Calculated properties

We ran a mean-field microkinetic model on RPBE//rev-vdW-DF2 (worse than guessing on published processes) on Mo(CO)6/Si2H6 thermal ALD of MoSi2 on Mo/Si-terminated tetragonal MoSi2(110) (doses: 10 Pa for 2 s then 100 Pa for 10 s, with 5 s purges) (remark: this model missed its lab check; growth from the precursor alone may be false; the model has no sink for the precursor's carbon, so any that stays limits growth; no growth of MoSi2; that may be false, as this functional puts deposition too far uphill) and found that its net Mo growth per cycle (100 °C) is 0.00 atoms/nm², its net Si growth per cycle (100 °C) is 0.00 atoms/nm², its net Mo growth per cycle (200 °C) is 0.00 atoms/nm², its net Si growth per cycle (200 °C) is 0.00 atoms/nm², its net Mo growth per cycle (300 °C) is 0.00 atoms/nm² and its net Si growth per cycle (300 °C) is 0.00 atoms/nm².